DFT results

r²SCAN run on Al8CuZr2 in P4/mmm finished: zirconium 4d density of states at the Fermi energy per eV per zirconium atom = 0.72, copper 3d density of states at the Fermi energy per eV per copper atom = 0.11, aluminum 3p density of states at the Fermi energy per eV per aluminum atom = 0.20
r2SCAN+rVV10 run on CuCaBaSb2 in Cmc2_1 finished: barium 5d density of states at the Fermi energy per eV per barium atom = 0.35, calcium 3d density of states at the Fermi energy per eV per calcium atom = 0.20, copper 3d density of states at the Fermi energy per eV per copper atom = 0.34, antimony 5s density of states at the Fermi energy per eV per antimony atom = 0.012, antimony 5p density of states at the Fermi energy per eV per antimony atom = 0.82
r²SCAN run on Ba2Ca3Si4 in C2/m finished: barium 5d density of states at the Fermi energy per eV per barium atom = 0.30, calcium 3d density of states at the Fermi energy per eV per calcium atom = 0.25, silicon 3p density of states at the Fermi energy per eV per silicon atom = 0.28
r²SCAN run on Sn3Ir4MgLa2 in P-4m2 finished: lanthanum 5d density of states at the Fermi energy per eV per lanthanum atom = 0.78, lanthanum 4f density of states at the Fermi energy per eV per lanthanum atom = 0.10, iridium 5d density of states at the Fermi energy per eV per iridium atom = 0.45, tin 5s density of states at the Fermi energy per eV per tin atom = 0.049, tin 5p density of states at the Fermi energy per eV per tin atom = 0.46